First-principles data

We ran r²SCAN+rVV10 on the etch step (*O)2SiF2 + HF(g) + NH3(g) → (*O)SiF3 + *OH + NH3(g) (HF breaking the Si-O back bond, with NH3 as the proton's relay; once the site has reacted with 2 HF) on bare α-quartz SiO2(0001) reconstructed into surface Si–O–Si bridges (lateral cell size: 1.44 nm²) and found that its zero-point vibrational energy (ZPVE) correction to the coadsorption energy of the two unreacted molecules is 0.16 eV and its ZPVE term in ΔE_r (sep. reactants → sep. products) is 0.09 eV.